Computed values

With harmonic transition-state theory on r²SCAN+rVV10//rev-vdW-DF2, we obtain for the reaction Ni(tmeda)Cl2* → Ni(CH3N(CH2)CH2CH2N(CH3)CH3)Cl2* + H* on Ni/Si-terminated NiSi(111) precovered with 2.6 N(CH3)2 per nm² (1.54 nm² cell, tmeda: tetramethylethylenediamine) (remark: the same calculation in rev-vdW-DF2 missed its lab check on clean surfaces' barriers; an adsorbed state may be short-lived; the barrier may be too low, as DFT didn't follow the whole path; may be too fast, as any rise to the separated fragments isn't counted; may be bound too weakly, as this method favours another spin) a log10(k$_{1}$/s⁻¹), forward step, T = 200 °C of 4.3, a log10(k$_{1}$/s⁻¹), forward step, T = 300 °C of 5.9 and a log10(k$_{1}$/s⁻¹), forward step, T = 400 °C of 7.0.

Calculations on Al(acac)(CH$_{3}$)* → Al(CH$_{3}$)* + acac* on the Al/Ru-terminated RuAl(110) surface (acac: acetylacetonate) with harmonic transition-state theory on optB88-vdW//rev-vdW-DF2 (remark: the same calculation in rev-vdW-DF2 missed its lab check on barriers; DFT didn't follow the whole path) yield a log10(k$_{1}$/s⁻¹), forward step, T = 200 °C of 6.2, a log10(k$_{1}$/s⁻¹), forward step, T = 300 °C of 7.6, a log10(k$_{1}$/s⁻¹), forward step, T = 400 °C of 8.6 and a log₁₀(k_−1/s⁻¹), reverse step, per site with θ = 1 for each reacting adsorbate, T = 300 °C of 11.8.

Calculations on the reaction Ru(EtCp)(dmpd)* → Ru(EtCp)* + dmpd* on Ru(0001) precovered with 7.5 CO per nm² (1.59 nm² cell, dmpd: 2,4-dimethylpentadienyl) with harmonic transition-state theory on RPBE//rev-vdW-DF2 (remark: the barrier may be too high, as the path starts above the reactants' lowest state; DFT didn't follow the whole path; may be too fast, as any rise to the separated fragments isn't counted; the reactant is unbound in this method, so this means little) yield a log10(k$_{1}$/s⁻¹), forward step, T = 200 °C of -7.4, a log10(k$_{1}$/s⁻¹), forward step, T = 300 °C of -4.0 and a log10(k$_{1}$/s⁻¹), forward step, T = 400 °C of -1.5.

With harmonic transition-state theory on RPBE//rev-vdW-DF2, we obtain for the reaction CH3CH2OH* → CH2CH2OH* + H* on Mo(110) precovered with 1.1 PhMe per nm² (1.75 nm² cell) a log10(k$_{1}$/s⁻¹), forward step, T = 200 °C of 2.9, a log10(k$_{1}$/s⁻¹), forward step, T = 300 °C of 4.5, a log10(k$_{1}$/s⁻¹), forward step, T = 400 °C of 5.6 and a log₁₀(k_−1/s⁻¹), reverse step, per site with θ = 1 for each reacting adsorbate, T = 300 °C of 2.9.

Calculations on the surface reaction CH$_{3}$CH(CH$_{3}$)CH$_{3}$* → CH$_{3}$CH(CH$_{2}$)CH$_{3}$* + H* over θ-CuAl$_{2}$(101) (Al/Cu termination) with harmonic transition-state theory on rev-vdW-DF2 (remark: this method missed its lab check on barriers) yield a log10(k$_{1}$/s⁻¹), forward step, T = 200 °C of -3.6, a log10(k$_{1}$/s⁻¹), forward step, T = 300 °C of -0.8, a log10(k$_{1}$/s⁻¹), forward step, T = 400 °C of 1.1, a log₁₀(k_−1/s⁻¹), reverse step, per site with θ = 1 for each reacting adsorbate, T = 300 °C of 1.1 and a log10 of the probability of reaction per surface impingement from the gas at 300 °C of -13.2.

With harmonic transition-state theory on r²SCAN+rVV10//rev-vdW-DF2, we obtain for the reaction Ir(EtCp)(chd)* → Ir(EtCp)* + chd* on Ir(100) (chd: 1,3-cyclohexadiene) (remark: the same calculation in rev-vdW-DF2 missed its lab check on barriers; an adsorbed state has a lower form, perhaps behind a barrier; a much lower path may exist; DFT didn't follow the whole path) a log10(k$_{1}$/s⁻¹), forward step, T = 200 °C of -14.5, a log10(k$_{1}$/s⁻¹), forward step, T = 300 °C of -9.8 and a log10(k$_{1}$/s⁻¹), forward step, T = 400 °C of -6.5.

With harmonic transition-state theory on rev-vdW-DF2, we obtain for the cyclo[C(CH$_{3}$)(SiI$_{2}$)CHCHCHCH]* → cyclo[C(CH$_{3}$)(SiI)CHCHCHCH]* + I* step on ZrSi$_{2}$(021) (Si termination, axes c < a < b) (remark: this method missed its lab check on barriers; the saddle has no imaginary mode on a rigid slab; the barrier may be too low, as DFT didn't follow the whole path) a log10(k$_{1}$/s⁻¹), forward step, T = 200 °C of 11.4, a log10(k$_{1}$/s⁻¹), forward step, T = 300 °C of 11.6, a log10(k$_{1}$/s⁻¹), forward step, T = 400 °C of 11.7 and a log₁₀(k_−1/s⁻¹), reverse step, per site with θ = 1 for each reacting adsorbate, T = 300 °C of 2.5.

With harmonic transition-state theory on RPBE//rev-vdW-DF2, we obtain for the reaction Al(CH3CH(CH2)CH3)2(N(CH3)2)* → Al(CH3CH(CH2)CH3)(N(CH3)2)* + CH3CH(CH2)CH3* on Al-terminated D023-ZrAl3(110) (remark: no saddle was found on the path) a log10(k$_{1}$/s⁻¹), forward step, T = 200 °C of 9.8, a log10(k$_{1}$/s⁻¹), forward step, T = 300 °C of 10.4, a log10(k$_{1}$/s⁻¹), forward step, T = 400 °C of 10.8, a log₁₀(k_−1/s⁻¹), reverse step, per site with θ = 1 for each reacting adsorbate, T = 300 °C of 4.5 and a log10 of the probability of reaction per surface impingement from the gas at 300 °C of -6.2.